Computed values

HISS run on V_O with added N near the a-Al2O3/a-In3GaZn2O8 interface, 5.2 Å into the amorphous Al2O3 from interface 1 (remark: one site in one model; shallow levels aren't counted) finished: stable charge with the Fermi level at the VBM of amorphous In3GaZn2O8 = 1 e, stable charge with the Fermi level at the CBM of amorphous In3GaZn2O8 = -1 e
hybrid DFT (HSE06) run on Al on In's site with added H near the interface of amorphous HfO2 on amorphous In3GaZn2O8, 1.5 Å into the amorphous In3GaZn2O8 from interface 1 (remark: one site in one model; shallow levels aren't counted; the passivant doesn't stay bonded at the defect; includes a wider rearrangement of the stack; its depth differs with its charge) finished: stable charge with the Fermi level at the VBM of amorphous In3GaZn2O8 = 3 e, stable charge with the Fermi level at the CBM of amorphous In3GaZn2O8 = 1 e